[transition-state theory on r²SCAN+rVV10 with PBEsol's prefactor] one Cr adatom at the triangular-microfaceted B step of the Pt(111) surface (remark: this method missed its lab check on barriers; the slab's magnetism may be an artefact; the prefactor is assumed, and may be tenfold off): rate per path of descending the step by exchange (25 °C) = 11000 s⁻¹, rate per path of descending the step by exchange (100 °C) = 520000 s⁻¹, rate per path of descending the step by exchange (250 °C) = 4.4e+07 s⁻¹, rate per path of descending the step by exchange (400 °C) = 5.2e+08 s⁻¹